{"compound": "Sn2O(PO4)2", "space_group": "Pnma", "method": "r²SCAN", "number of electrons in occupied 5s states per Sn atom": 0.6, "occupied Sn 5s band center relative to the valence band maximum [eV]": -7.70, "number of electrons in occupied 5p states per Sn atom": 0.9, "occupied Sn 5p band center relative to the valence band maximum [eV]": -5.14, "number of electrons in occupied 3p states per P atom": 1.0, "occupied P 3p band center relative to the valence band maximum [eV]": -5.08}